Computed values

Formula & Symmetry & Case & Theory & Remark & Result \\
\hline
α-Al2O3 & R-3c, No. 167 & Ge-Y pair (Ge_{Al}–Y_{Al}), charge 0, spin 1/2, about C3 symmetry, nucleus: O with 3 Al at 1.84 to 1.96 Å and 1 Ge at 1.98 Å, 1.98 Å from the atom with the most spin, mean of 3 alike & HSE06 & this charge is never the stable one & isotropic hyperfine interaction with the oxygen-17 nucleus -129 MHz; ¹⁷O anisotropic HFCC A_aniso (A∥ = A_iso + 2A_aniso) -18.8 MHz; ¹⁷O nuclear quadrupole coupling e²Qq/h 2.59 MHz; EFG asymmetry parameter η 0.65; ∫(ρ↑ − ρ↓) dV over the atom's Voronoi cell 0.113 electrons; net s-electron spin within the atom's projector augmented-wave sphere 0.014 electrons \\
HfO2 & Pca21 & Sc on Hf's site next to Si on Hf's site, charge -2, spin 1/2, about C1 symmetry, nucleus: O with 1 Si at 1.70 Å and 2 Hf at 2.09 to 2.24 Å, 1.7 Å from the atom with the most spin & r2SCAN on HSE06 geometries & the electron may be partly the host's own; in a test radical the isotropic part was over 25% off the all-electron value & isotropic hyperfine interaction with the oxygen-17 nucleus -38.8 MHz; ¹⁷O anisotropic HFCC A_aniso (A∥ = A_iso + 2A_aniso) -6.31 MHz \\
ordered Hf0.5Zr0.5O2 & Pc, No. 7 & La-N pair (La_{Hf}–N_{O}), polar orthorhombic phase, Hf and Zr in alternate (001) planes, charge +1, spin 1/2, on the O site with 2 Hf and 2 Zr at a mean 2.19 Å, about C1 symmetry, nucleus: O with 1 N at 1.36 Å, 1 Hf at 2.27 Å and 2 Zr at 2.35 to 2.38 Å, 1.36 Å from the atom with the most spin & PBEsol on HSE06 geometries & this charge is never the stable one & isotropic hyperfine interaction with the oxygen-17 nucleus -10.2 MHz; ¹⁷O anisotropic HFCC A_aniso (A∥ = A_iso + 2A_aniso) -38.1 MHz; ¹⁷O nuclear quadrupole coupling e²Qq/h -10.2 MHz; ∫(ρ↑ − ρ↓) dV over the atom's Voronoi cell 0.228 electrons \\
baddeleyite (ZrO2) & - & Mg-Si pair (Mg_{Zr}–Si_{Zr}), charge -1, spin 1/2, about C1 symmetry, nucleus: O with 3 Zr at 2.09 to 2.17 Å, 2.71 Å from the atom with the most spin & HSE06 & this charge is never the stable one & isotropic hyperfine interaction with the oxygen-17 nucleus -7.77 MHz; ¹⁷O anisotropic HFCC A_aniso (A∥ = A_iso + 2A_aniso) -6.34 MHz; ¹⁷O nuclear quadrupole coupling e²Qq/h 1.19 MHz; EFG asymmetry parameter η 0.83; ∫(ρ↑ − ρ↓) dV over the atom's Voronoi cell 0.035 electrons; net s-electron spin within the atom's projector augmented-wave sphere 0.001 electrons \\
α-quartz SiO2 & - & Hf-Na pair (Hf_{Si}–Na_{i}), charge 0, spin 1/2, about C1 symmetry, nucleus: O with 2 Si at 1.61 Å, 3.35 Å from the atom with the most spin & HSE06 & this charge is never the stable one & isotropic hyperfine interaction with the oxygen-17 nucleus -30.5 MHz; ¹⁷O anisotropic HFCC A_aniso (A∥ = A_iso + 2A_aniso) -1.42 MHz; ¹⁷O nuclear quadrupole coupling e²Qq/h -5.55 MHz; EFG asymmetry parameter η 0.18; ∫(ρ↑ − ρ↓) dV over the atom's Voronoi cell 0.046 electrons; net s-electron spin within the atom's projector augmented-wave sphere 0.003 electrons \\
MgO & - & B-Li pair (B_{Mg}–Li_{Mg}), charge -1, spin 1/2, about Cs symmetry, nucleus: O with 1 B at 1.58 Å and 5 Mg at 2.08 to 2.36 Å, 1.58 Å from the atom with the most spin & HSE06 & - & isotropic hyperfine interaction with the oxygen-17 nucleus -67.6 MHz; ¹⁷O anisotropic HFCC A_aniso (A∥ = A_iso + 2A_aniso) -5.52 MHz; ¹⁷O nuclear quadrupole coupling e²Qq/h -4.42 MHz; EFG asymmetry parameter η 0.07; ∫(ρ↑ − ρ↓) dV over the atom's Voronoi cell 0.043 electrons; net s-electron spin within the atom's projector augmented-wave sphere 0.007 electrons \\
β-Ga2O3 & C2/m, No. 12 & Al-Fe pair (Al_{Ga}–Fe_{Ga}), charge +1, spin 2, on the Ga site with 6 O at a mean 2.00 Å and the Ga site with 6 O at a mean 2.00 Å, about C1 symmetry, nucleus: O with 2 Ga at 1.84 to 1.94 Å and 1 Fe at 1.97 Å, 1.97 Å from the atom with the most spin & DD-PBE0 on HSE06 geometries & the ground state is unsure & isotropic hyperfine interaction with the oxygen-17 nucleus -20.5 MHz; ¹⁷O anisotropic HFCC A_aniso (A∥ = A_iso + 2A_aniso) -4.35 MHz; ¹⁷O nuclear quadrupole coupling e²Qq/h 4.63 MHz; ∫(ρ↑ − ρ↓) dV over the atom's Voronoi cell 0.179 electrons \\